1. orthorhombic C1 Ca3 Se1 Si2 (space group Cmmm): DFT (PBEsol) volume 26.5 Å³ per atom
2. rhombohedral Cu2 Ni3 Sn2 (space group R-3m), lattice parameters set to Au2Ni3Sn2 values: HSE06 hybrid DFT density of states within about 0.2 eV of the Fermi level 0.384 states/eV per atom
3. NaGeSb (space group P63mc), +2% biaxial strain in the (0001) plane: r2SCAN meta-GGA lattice constant a 4.128 Å, lattice constant c 11.60 Å, density 4.217 g/cm³, mean distance to the nearest neighbour 2.882 Å, shortest distance from Ge to its first shell of neighbours 2.734 Å, longest distance from Ge to its first shell of neighbours 2.734 Å
4. LaIrSb (space group P63/mmc): HSE06 hybrid DFT (remark: doubtful: it includes the strain energy of another functional's geometry) formation energy -0.97 eV per atom
5. triclinic Ga1 K1 S3 Se1 Si1 (space group P1): DFT (PBEsol) elastic Debye temperature 200.2 K
6. Ru3RhSn8 (space group P422), +2% biaxial strain in the (100) plane, other dimensions held: MACE-MPA-0 (machine-learned potential) energy relative to the unstrained cell 12.76 meV/atom, mean in-plane stress, positive in tension 4.864 GPa
7. Nb2IrPt5 (space group I4/mmm): HSE06 hybrid DFT formation energy -0.66 eV per atom
8. monoclinic C3 O8 Si1 (space group C2): DFT (PBEsol) bulk modulus 89 GPa
9. monoclinic Ge2 Si2 Sn1 (space group Cm): r2SCAN meta-GGA electron effective mass 0.24 electron masses
10. trigonal Si3 Sn1 (space group P3m1), uniaxial strain ε = -2% along [0001]: DFT (PBEsol) lowest optical phonon at the zone centre (negative if imaginary) 56.32 cm⁻¹, mean lattice thermal conductivity at 300 K 40.47 W/(m K), lattice thermal conductivity across the c axis at 300 K 48.14 W/(m K), lattice thermal conductivity along the c axis at 300 K 25.14 W/(m K), mean lattice thermal conductivity at 300 K with a single isotope of each element 44.89 W/(m K)
11. tetragonal Fe2 Ni1 Ta1 (space group P4/mmm), P = 2.5 GPa: PET-OMat-S (machine-learned potential) volume 12.3 Å³ per atom
12. Zr4Nb4AlGa3 (space group Amm2): PET-MAD-S 1.6 (machine-learned potential) formation energy -0.47 eV per atom
13. ZrIrZnIn (space group F-43m): DFT (PBEsol) density of states within about 0.2 eV of the Fermi level 0.217 states/eV per atom, mean Fermi velocity 2.716 10⁵ m/s
14. cubic Ag1 Au1 Ba1 Ca1 (space group F-43m): HSE06 hybrid DFT volume 29.9 Å³ per atom
15. B2 potassium hydride, (001) in-plane biaxial strain of -2.4%: HSE06 hybrid DFT lowest optical phonon at the zone centre (negative if imaginary) 440.6 cm⁻¹
16. Ag5BrI4 (space group I4/mmm), +2% biaxial strain in the (110) plane: DSH+SOC calculated band gap 2.28 eV